Computed values

As6KTe2Th3Y4 [R-3m]
functional: PBEsol
specific surface energy of the easiest face in its most favourable termination: 0.46 J m-2
Φ (lowest-energy face, lowest-energy termination): 1.14 eV

BaCNNb [Cmce]
functional: r2SCAN
specific surface energy of the easiest face in its most favourable termination: 0.34 J m-2
Φ (lowest-energy face, lowest-energy termination): 2.44 eV

GeNSc2 [P63/mmc]
functional: r2SCAN
specific surface energy of the easiest face in its most favourable termination: 1.26 J m-2
Φ (lowest-energy face, lowest-energy termination): 3.22 eV

Ba2CsIr2Si7 [Cmcm]
functional: PBEsol
specific surface energy of the easiest face in its most favourable termination: 0.04 J m-2
Φ (lowest-energy face, lowest-energy termination): 1.34 eV

Ba2NNb2O5 [Pm]
functional: r2SCAN
specific surface energy of the easiest face in its most favourable termination: 0.48 J m-2

Ga2S2Sc4Si2SrY [Cmcm]
functional: r2SCAN
specific surface energy of the easiest face in its most favourable termination: 0.37 J m-2
Φ (lowest-energy face, lowest-energy termination): 2.19 eV

Ge3K2PS11Sc12 [C2]
functional: r2SCAN
specific surface energy of the easiest face in its most favourable termination: 0.35 J m-2
Φ (lowest-energy face, lowest-energy termination): 0.81 eV

scheelite F4LiY
functional: r2SCAN
specific surface energy of the easiest face in its most favourable termination: 0.63 J m-2

BaNb3O6 [P63/mcm]
functional: r2SCAN
specific surface energy of the easiest face in its most favourable termination: 0.96 J m-2

CO2Sc3 [C2/m]
functional: PBEsol
specific surface energy of the easiest face in its most favourable termination: 1.24 J m-2
Φ (lowest-energy face, lowest-energy termination): 2.05 eV

Ba2Ge3Pd [P6/mmm], element: Pd
functional: r2SCAN
specific surface energy of the easiest face in its most favourable termination: 0.57 J m-2
Φ (lowest-energy face, lowest-energy termination): 2.60 eV
exposed Pd fraction on the most stable surface (top view): 8 %

CHfN2O2Sr2Y2 [I4/mmm]
functional: r2SCAN
specific surface energy of the easiest face in its most favourable termination: 0.37 J m-2

SrTe2Y [R-3m]
functional: r2SCAN
specific surface energy of the easiest face in its most favourable termination: 0.39 J m-2

K3Sc4Te8 [C2/m]
functional: r²SCAN+rVV10
specific surface energy of the easiest face in its most favourable termination: 0.12 J m-2

Fe9LaSi4 [I4/mcm]
functional: r2SCAN
specific surface energy of the easiest face in its most favourable termination: 1.09 J m-2
Φ (lowest-energy face, lowest-energy termination): 2.75 eV

RbKHf4Sb4ON [P4/mmm]
functional: r2SCAN
specific surface energy of the easiest face in its most favourable termination: 0.14 J m-2
Φ (lowest-energy face, lowest-energy termination): 1.36 eV